Simulation summary

- boron nitride (F-43m), N antisite on the B site (N_{B}), charge -1, spin 1/2, about Cs symmetry, nucleus: B with 4 N at 1.51 to 1.59 Å, 1.51 Å from the atom with the most spin: DD-PBE0 on HSE06 geometries isotropic ¹¹B hyperfine coupling a -5.48 MHz, axial ¹¹B hyperfine coupling b (A∥ = a + 2b) 2.22 MHz, quadrupole coupling eQVzz/h of ¹¹B -0.83 MHz, net spin on the atom (in its Voronoi cell) -0.004 electrons